First-principles data

α-aluminium oxide, Mg–H complex (Mg_Al–Hᵢ), charge -1, spin 1/2, about C3 symmetry, nucleus: Mg with 1 H at 1.90 Å and 6 O at 1.99 to 2.07 Å, part of the defect, 1.9 Å from the atom with the most spin | HSE06 (remark: this charge is never the stable one; the isotropic part lacks core polarization) | ²⁵Mg A-tensor eigenvalue closest to zero -0.09 MHz | ²⁵Mg principal hyperfine coupling constant of intermediate magnitude 2.98 MHz | magnesium-25 hyperfine interaction along the principal axis of strongest coupling 2.98 MHz
antiferrodistortive strontium titanium oxide, Mg replacing Ti, charge -1, spin 1/2, about C1 symmetry, nucleus: Mg with 6 O at 2.02 to 2.10 Å, part of the defect, 2.1 Å from the atom with the most spin | HSE06 (remark: this charge is never the stable one; some of the distortion may be the host's own; the isotropic part lacks core polarization) | ²⁵Mg A-tensor eigenvalue closest to zero -0.19 MHz | ²⁵Mg principal hyperfine coupling constant of intermediate magnitude 1.13 MHz | magnesium-25 hyperfine interaction along the principal axis of strongest coupling 1.15 MHz
magnesia, P replacing O, charge 0, spin 1/2, about D3d symmetry, nucleus: Mg with 5 O at 1.95 to 2.18 Å and 1 P at 2.31 Å, 2.31 Å from the atom with the most spin, mean of 6 alike | HSE06 (remark: the isotropic part lacks core polarization) | ²⁵Mg A-tensor eigenvalue closest to zero -3.12 MHz | ²⁵Mg principal hyperfine coupling constant of intermediate magnitude -3.14 MHz | magnesium-25 hyperfine interaction along the principal axis of strongest coupling -6.02 MHz
monoclinic HfO2 (P21/c), Mg on Hf's site, charge -1, spin 1/2, about C1 symmetry, nucleus: Mg with 6 O at 2.02 to 2.25 Å, part of the defect, 2.17 Å from the atom with the most spin | HSE06 (remark: this charge is never the stable one; the isotropic part lacks core polarization) | ²⁵Mg A-tensor eigenvalue closest to zero 1.47 MHz | ²⁵Mg principal hyperfine coupling constant of intermediate magnitude 2.20 MHz | magnesium-25 hyperfine interaction along the principal axis of strongest coupling 2.22 MHz
bixbyite In2O3 (Ia-3), F on O's site next to Mg on In's site, charge +1, spin 1/2, on the In site with 6 O at a mean 2.18 Å, about C1 symmetry, nucleus: Mg with 5 O at 2.07 to 2.22 Å and 1 F at 2.14 Å, part of the defect, 2.22 Å from the atom with the most spin | HSE06 (remark: the isotropic part lacks core polarization) | ²⁵Mg A-tensor eigenvalue closest to zero 1.31 MHz | ²⁵Mg principal hyperfine coupling constant of intermediate magnitude 1.96 MHz | magnesium-25 hyperfine interaction along the principal axis of strongest coupling 1.97 MHz
baddeleyite (zirconium oxide), Mg replacing Zr, charge -1, spin 1/2, about C1 symmetry, nucleus: Mg with 6 O at 2.02 to 2.23 Å, part of the defect, 2.18 Å from the atom with the most spin | HSE06 (remark: this charge is never the stable one; the isotropic part lacks core polarization) | ²⁵Mg A-tensor eigenvalue closest to zero 1.49 MHz | ²⁵Mg principal hyperfine coupling constant of intermediate magnitude 2.24 MHz | magnesium-25 hyperfine interaction along the principal axis of strongest coupling 2.25 MHz
gallium(III) nitride, Mg–vacancy complex (Mg_Ga–V_N), charge +1, spin 1/2, about Cs symmetry, nucleus: Mg with 3 N at 1.99 to 2.01 Å, part of the defect, 3.44 Å from the atom with the most spin | HSE06 (remark: this charge is never the stable one; the isotropic part lacks core polarization) | ²⁵Mg A-tensor eigenvalue closest to zero -3.29 MHz | ²⁵Mg principal hyperfine coupling constant of intermediate magnitude -3.31 MHz | magnesium-25 hyperfine interaction along the principal axis of strongest coupling -7.47 MHz
monoclinic IGZO (No. 10), Mg–O complex (Mg_Zn–Oᵢ), Ga and Zn ordered in rows, charge +1, spin 1/2, about Cs symmetry, nucleus: Mg with 6 O at 1.97 to 2.13 Å, part of the defect, 2.12 Å from the atom with the most spin | HSE06 (remark: the isotropic part lacks core polarization) | ²⁵Mg A-tensor eigenvalue closest to zero 1.88 MHz | ²⁵Mg principal hyperfine coupling constant of intermediate magnitude 2.62 MHz | magnesium-25 hyperfine interaction along the principal axis of strongest coupling 2.64 MHz